Computed values

tetragonal RhTi2 (I4/mmm), +1% (100) biaxial strain by AM05 => density of states within about 0.2 eV of the Fermi level 0.495 states/eV per atom, mean Fermi velocity 3.972 10⁵ m/s, energy relative to the unstrained cell 2.657 meV/atom, mean in-plane stress, positive in tension 2.997 GPa
cubic GaYLaSi (F-43m) by HSE12 => density of states within about 0.2 eV of the Fermi level 0.434 states/eV per atom, mean Fermi velocity 6.155 10⁵ m/s, elastic constant C11 53.70 GPa, elastic constant C12 72.73 GPa, elastic constant C44 21.23 GPa
tetragonal Sn2Au4SbBi (I4/mmm) by r²SCAN (remark: doubtful) => density of states within about 0.2 eV of the Fermi level 0.506 states/eV per atom
MoNbRuCu (P2/m) by WC => density of states within about 0.2 eV of the Fermi level 0.726 states/eV per atom, mean Fermi velocity 4.464 10⁵ m/s, Drude plasma energy (mean over directions) 5.951 eV, resistivity times mean free path, ρλ (mean over directions) 7.893 10⁻¹⁶ Ω m²
tetragonal Pt2FeNb (P4/mmm) by LDA (VWN) => density of states within about 0.2 eV of the Fermi level 0.714 states/eV per atom, mean Fermi velocity 2.368 10⁵ m/s, spin polarisation near the Fermi level -75.12 %, largest spin moment on one atom 1.412 μB
cubic AgW3 (Pm-3m) by DFT-LDA => density of states within about 0.2 eV of the Fermi level 0.575 states/eV per atom, mean Fermi velocity 6.216 10⁵ m/s
tetragonal WGe2 (I4/mmm), under uniaxial strain of +1% in the [110] direction by r²SCAN => density of states within about 0.2 eV of the Fermi level 0.203 states/eV per atom, mean Fermi velocity 4.566 10⁵ m/s, energy relative to the unstrained cell 1.775 meV/atom, uniaxial stress, positive in tension 3.814 GPa
rhombohedral ordered Ge0.5Si3.5C (R3m), under 4 GPa by HSE => density of states within about 0.2 eV of the Fermi level 0.051 states/eV per atom
orthorhombic Co2Mn2YLaP4 (C222) by OFR2 => density of states within about 0.2 eV of the Fermi level 0.443 states/eV per atom
LaLuPt2 (Amm2) by r2SCAN+SOC => density of states within about 0.2 eV of the Fermi level 0.583 states/eV per atom, mean Fermi velocity 4.610 10⁵ m/s
FePd2Cu (P4/mmm), +0.75% uniaxial strain along [001] by rev-vdW-DF2 => density of states within about 0.2 eV of the Fermi level 0.694 states/eV per atom, mean Fermi velocity 4.371 10⁵ m/s, spin polarisation near the Fermi level -52.34 %, largest spin moment on one atom 2.947 μB, energy relative to the unstrained cell 0.122 meV/atom, uniaxial stress, positive in tension 0.582 GPa
tetragonal Cu2Ta3 (I4/mmm) by optB86b-vdW => density of states within about 0.2 eV of the Fermi level 0.580 states/eV per atom